Computed values

- N vacancy near the heterointerface of Al$_{0.5}$Ga$_{0.5}$N grown pseudomorphically on GaN(0001), depth 3.6 Å in GaN, interface 2 = N-polar (000$\bar{1}$) GaN meeting Al$_{0.5}$Ga$_{0.5}$N, 4 Ga nearest neighbours: HSE06 (remark: one site in one model; a metastable level; this method missed its lab check) thermodynamic charge transition level ε(+2/+1) referenced to the Al$_{0.5}$Ga$_{0.5}$N valence band maximum 0.70 eV, (+2/+1) charge transition level below the CBM of Al$_{0.5}$Ga$_{0.5}$N 3.45 eV